| Crystal | Symmetry | System | Theory | Remark | Result |
|---|---|---|---|---|---|
| unmodified aluminum (111) | - | ordered monolayer of the sulfonic acid C4H10O3S (R-SO3H → RSO3* + ½ H2, R = butyl), 4.84 molecules per square nanometre, with 1 in the computational cell | optB88-vdW on rev-vdW-DF2 geometries | this kind of calculation missed its lab check; such changes were mostly too negative; noisy by about 0.05 eV; a thicker slab binds a little more weakly | work function shift ΔΦ on coating -1.95 eV |
| bare InP(110) | - | reaction AsH2C(CH3)3(g) → AsH2* + C(CH3)3* (dissociative adsorption; AsH2 goes to the In atom and C(CH3)3 to the P atom) at two bonded surface atoms (bare In and bare P), surface cell area 1.47 nm² | RPBE//r2SCAN+rVV10 | not checked against measurements | E_ads of the unreacted molecule (negative = bound) -0.11 eV; energy of the product relative to the separated reactants -0.04 eV |
| gas-phase ion-pair formation e⁻ + As(NEtMe)2(OH) → As(NEtMe)2⁺ + OH⁻ + e⁻ | - | - | ωB97M-V//ωB97X-D3(BJ) | not checked against measurements | thermodynamic threshold (T = 0 K) 7.68 eV |
| Si–Si bond scission in SiH(OH)2-SiH3 (Si cluster model) by aqueous F⁻ in the presence of NH4⁺ | - | 3 more waters included explicitly, 1 mol dm⁻³ etchant with its components already associated, proceeds associatively | PBE0-D3(BJ)/SMD//B3LYP-D4 | this method missed its lab check; the change with temperature is unreliable | log10(k_Eyring/s⁻¹) per bond at 80 °C with 1 mol/L pre-associated etchant 3.9 |
| diamond-cubic Ge | Fd-3m | interstitial vanadium (V, which isn't a vacancy), at the measured lattice, charge +1, spin 2, about Td symmetry, nucleus: V with 10 Ge at 2.57 to 2.87 Å, part of the defect and with the most spin | r2SCAN on HSE06 geometries | a mean over unlike nuclei or directions | net unpaired spin inside the atomic Voronoi polyhedron 2.953 electrons |
| a single Ru adatom on Ni(111) under 1.5% of biaxial compression | - | - | RPBE | - | closest Ni separation at the diffusion saddle point (lowest-barrier hop) 2.31 Å; Δz from the clean surface's topmost atom, at the saddle point of the hop with the lowest activation energy 1.82 Å; q_Bader(TS), lowest-barrier hop 0.06 e; magnitude of the Hirshfeld atomic spin population N↑ − N↓ of the adatom at the easiest hop's saddle point 2.44 μ_B |
| Ir | Fm-3m | Si-O pair (Si on Ir's site and O off-centre on a vacant Ir site), 108-site supercell, 2.97 Å apart, on lattice sites 2.72 Å apart, sharing 1 host neighbour, O beside 3 Ir | r²SCAN | - | shortest O-Ir interatomic distance 2.00 Å; distance of the oxygen atom from its nominal lattice position 1.10 Å |
| fluorinated (111) surface of cubic bixbyite Y2O3, 3.1 F atoms/nm² | - | reaction Y(OCH3)* + 2 F* → Y vacancy + YF2(OCH3)(g) at a top Y atom (originally bonded to 3 O and 3 F), surface unit cell of 1.94 nm² | ωB97M-V//r2SCAN+rVV10 | not checked against measurements | energy change on desorption of the etch product 9.04 eV |
| surface step Al(CH3)2* → Al(CH3)* + CH3* on Al-terminated ZrAl3(110) with the D0₂₃ structure | - | - | rev-vdW-DF2 | - | Al-C bond length in the transition state (breaking bond) 2.52 Å; modulus of the imaginary harmonic frequency of the transition structure on a rigid slab 51 cm⁻¹; total net Bader charge of the adsorbed species in the TS geometry -0.65 e; zero-point energy correction to the forward activation energy -0.01 eV |
| wurtzite AlN | P63mc | B on Al's site next to Zr on Al's site, in its lowest form at each charge | r²SCAN | not checked against measurements | defect relaxation volume in charge state +1 at EF = E_VBM -1.6 Å^3; relaxation volume in charge state +1 with the Fermi level at the conduction band minimum 5.1 Å^3; dE_f/dε_∥ ((001) biaxial strain, tension positive, charge state +1, EF = E_VBM) 76 meV/%; minimum ∂E_form/∂ε over orientations, uniaxial tension along [100] with lateral relaxation, charge state +1, Fermi level at Ev 14 meV/%; strain coefficient of the formation energy (tension positive) for uniaxial loading along [100] with free lateral relaxation, most positive over orientations, charge +1, Fermi level at EV 34 meV/% |
| non-crystalline HfO2 carrying 6.7 OH per nm² of surface | - | C atom (in C12H33HfN4; bonded to 2 H, N and C; C-N 1.48 Å, C-C 1.51 Å) of reacted Hf(NEtMe)4 (turned into C12H33HfN4 (with H from the slab, on O)), adsorbate coverage of 0.42 per nm² | PBEsol ΔSCF on r2SCAN+rVV10 geometries | its lab check passed, but had no case like this; one small patch, and a learned potential made the glass; other products may be lower | C 1s binding energy (referenced to the vacuum level of the adsorbate-free surface, calibrated to one measured line) 290.38 eV |
| Si on C's site near the interface of SiO2 on 4H-SiC(1-100) | - | 2.1 Å into the 4H-SiC from interface 2, at a site bonded to 4 Si | HSE | one site in one model; its rebonding leaves an atom further out short of a bond | total spin magnetic moment (q = +4) 0.00 μ_B; nearest-neighbour distance of the Si atom (Si–O), q = +4 1.634 Å; IAO atomic charge of Si for the defect in charge state +4 1.05 e |
| rutile TiO2 with 2 In for Ti and 1 O vacancy in 16 formula units | - | lowest arrangement found, stress-free, space group P1, the ideal rutile cell's axes a ≤ b, single domain at 0 K and fixed strain | GGA-PBEsol | the same calculation in r2SCAN+rVV10 missed its lab check; the rutile cell can't hold a distortion that may lower it; undoped rutile TiO2 comes out much too soft | large-signal permittivity along c over ±1 MV/cm 154; polarization change ΔP from 0 to 1 MV/cm along the stiffer of the ±c directions 12.91 μC cm⁻²; Wst at 1 MV/cm (along c, stiffer sense) 6.18 J/cm³; field-induced polarization at 1 MV/cm along c (softer field polarity) 14.11 μC cm⁻²; Wst at 1 MV/cm (field along the softer of ±c) 6.98 J/cm³ |
| reaction TiCpCl3* → TiCpCl2* + Cl* on Si-terminated C54-TiSi2(111) precovered with 3.7 N(CH3)2 per nm² | - | 1.36 nm² surface supercell | harmonic transition-state theory on r2SCAN+rVV10//rev-vdW-DF2 | the same calculation in rev-vdW-DF2 missed its lab check on clean surfaces' barriers; the layer rearranges into a higher form than its reference, and a lower one may exist; may be too fast, as any rise to the separated fragments isn't counted | base-10 logarithm of the forward reaction rate constant in s⁻¹ at 200 °C 0.3; base-10 logarithm of the forward reaction rate constant in s⁻¹ at 300 °C 2.5; base-10 logarithm of the forward reaction rate constant in s⁻¹ at 400 °C 4.0; log₁₀ of the reaction probability per gas-surface collision at 300 °C, without blocking by the layer -8.4 |
| non-crystalline In-Ga oxide of metal composition In:Ga = 2:1 | - | In atom (bonded to 5 O; 3.51 Å from the defect) at an O vacancy holding one H (charge -1; as H on metal; the missing O was bonded to 2 In and 1 Ga; nearest metals Ga at 1.8 Å, In at 2.0 Å, In at 2.4 Å, In at 3.4 Å and In at 3.5 Å) | HSE06 on r2SCAN geometries | such values missed their lab check, which had only other elements; a learned potential made the glass; it may ionize in a larger cell; metals trap two of the electrons, and in HSE06 such forms are almost never as stable as charge +1; includes a lasting rearrangement of the glass | indium-115 quadrupolar coupling C_Q 310 MHz |
| H-covered AlN(000-1) | - | neutral Sb atom on N's site, H on 75% of the outermost-layer atoms, 1.00 nm² cell | r2SCAN+rVV10 | includes a rearrangement of the surface; its k-points omit Γ, so the gap may be too wide | highest occupied level of the slab (with Sb in the top atomic layer (a covered site), relative to vacuum) -4.17 eV; lowest unoccupied level of the slab (with Sb in the top atomic layer (a covered site), relative to vacuum) -1.32 eV; highest occupied level of the slab (with Sb in the top atomic layer (a threefold site), relative to vacuum) -4.49 eV; lowest unoccupied level of the slab (with Sb in the top atomic layer (a threefold site), relative to vacuum) -1.12 eV |